{"formula": "F6 Na1 Rb2 Rh1", "sg": "Fm-3m, cubic", "case": "at 300 kelvin", "xc": "r2SCAN", "κph [W/mK]": 1.9, "isotopically pure lattice thermal conductivity [W/mK]": 1.9, "lattice thermal conductivity at a grain size of 100 nm [W/mK]": 1.6, "phonon thermal diffusivity Dph [mm²/s]": 0.80, "volumetric heat capacity at constant volume [MJ/(m³ K)]": 2.39, "heat-capacity-weighted mean anharmonic linewidth relative to frequency (%)": 4.6}